Pt3Au2Ga2 (space group R-3m) by HSE06 -> calculated band gap Eg 0.00 eV
pyrochlore La2O7Sn2, -2% uniaxial deformation along [001] by PBEsol -> calculated band gap Eg 2.77 eV; vs experimental value: unstrained La2O7Sn2 (pyrochlore, Fd-3m): band gap = 4.3 eV
Ga4NP3 (space group P3m1, No. 156), P = 12 GPa by HSE06 -> calculated band gap Eg 0.22 eV
BCuHgS4Zn (space group I-4, No. 82) by PBE0 -> calculated band gap Eg 2.60 eV
Pt4PdNi5 (space group P4/mmm) by HSE06 -> calculated band gap Eg 0.00 eV
Al2As7Ga5InSb (space group Pm, No. 6), +1% uniaxial deformation along [001] by HSEsol (remark: doubtful: the result may owe much to the strain of another method's geometry) -> calculated band gap Eg 0.22 eV
orpiment (As2S3), -1.2% uniaxial deformation along [001] by revM11 -> calculated band gap Eg 7.71 eV; vs experimental value: unstrained As2S3 (monoclinic, P21/c): band gap = 2.5 eV
NOTi6 (space group R-3, No. 148) by HSE06 -> calculated band gap Eg 0.00 eV
AgLaO3 (space group Ama2, No. 40) by PBEsol -> calculated band gap Eg 1.28 eV
Ca3NP2Sc (space group Immm, No. 71) by HSE06 -> calculated band gap Eg 1.13 eV
CdN4SrTi2 (space group P4mm, No. 99) by HSE12s -> calculated band gap Eg 1.38 eV
SrInAlF6 (space group P312), on the lattice of CaInAlF6 by DD-r2SCANH -> calculated band gap Eg 6.64 eV
N2O6Sr4TaV (space group Amm2, No. 38) by r2SCAN -> calculated band gap Eg 1.44 eV
C2N4O4S3 (space group C2/c, No. 15) by r2SCAN+D3(BJ) -> calculated band gap Eg 1.93 eV
MnSb2Sr (space group P4/nmm, No. 129), (001) biaxial strain, ε = +0.75% by SCAN+rVV10 -> calculated band gap Eg 0.00 eV
GaLi2Se2Te2Tl (space group P1, No. 1) by HSE06 -> calculated band gap Eg 0.49 eV
Sr2NiAg (space group P63/mmc), on the lattice of Sr2NiCu by HSE06 -> calculated band gap Eg 0.00 eV
ordered InBr0.8I0.2 (space group C2/m, No. 12) by HSE06 -> calculated band gap Eg 1.78 eV
MnPb4 (space group Fmmm, No. 69), (001) biaxial strain, ε = +2% by PBEsol+DMFT (remark: not the ground state) -> calculated band gap Eg 0.00 eV
ordered PdSi1.5Ge0.5 (space group Pn-3m, No. 224) by r2SCAN -> calculated band gap Eg 0.00 eV
K2PdS2 (space group Cmc21, No. 36) by HSE06 -> calculated band gap Eg 2.31 eV
Co2Fe5Pt (space group R3m, No. 160), lattice fixed to that of Fe5Co2Ni by HISS -> calculated band gap Eg 0.00 eV
GeSSnTe (space group R3m, No. 160) by HSE06 -> calculated band gap Eg 0.71 eV
ScSiNO2 (space group Imma) by HSE06 -> calculated band gap Eg 2.89 eV